Calculated properties

PBEsol run on FeSi-type CoSi, (001) in-plane biaxial strain of -2% finished: theoretical density = 7.013 g/cm³, mean nearest-neighbour distance = 2.273 Å, distance from cobalt to the closest atom in its first coordination shell = 2.273 Å, d_max from Co to its first coordination shell = 2.712 Å, out-of-plane strain normal to (001) = 1.696 %; vs measured: unstrained CoSi (P213): density = 6.58 g/cm³
PBEsol run on GeSi2N4 in Cc, No. 9, +2% biaxial strain parallel to (001), zero out-of-plane strain (remark: doubtful) finished: mh* (harmonic average over directions) = 1.313 m_e, strain energy per atom = 13.20 meV atom⁻¹
PW91 run on zinc-blende CdO finished: Voigt–Reuss–Hill shear modulus = 19.95 GPa, modulus of elasticity (Hill average) = 56.08 GPa, c44 = 33.41 GPa
PBEsol run on Zn4TeSe3 in P-43m, No. 215 finished: CBM effective mass = 0.09 m_e
rev-vdW-DF2 run on NaPdCdGa2 in P4/nmm, No. 129 (remark: doubtful: it includes the strain energy of another functional's geometry) finished: enthalpy of formation = -0.24 eV per atom
r²SCAN+rVV10 run on ReSTe in R3m, No. 160 (remark: doubtful: it includes the strain energy of another functional's geometry) finished: enthalpy of formation = -0.07 eV per atom
PBEsol run on Cs2HgI4 in P21, No. 4 finished: enthalpy of formation = -1.22 eV per atom
PBEsol run on normal spinel MgGa2O4, (001) in-plane biaxial strain of -1% finished: CBM effective mass = 0.29 m_e
TPSS run on In5AlP6 in Immm, No. 71 finished: theoretical band gap = 0.00 eV
GW (G0W0@PBEsol) run on PbAl2HfO6 in P4/mmm, No. 123 finished: theoretical band gap = 3.46 eV
Tersoff (force field) run on Ge3Si in P-3m1, No. 164, (11-20) in-plane biaxial strain of -1% finished: average volume per atom = 21.6 A^3/atom
r2SCAN run on antifluorite Sr2Si finished: theoretical density = 3.039 g/cm³, mean nearest-neighbour distance = 3.304 Å, length of lattice vector a = 7.631 Å, avg. NN distance at the Sr site (4 neighbors) = 3.304 Å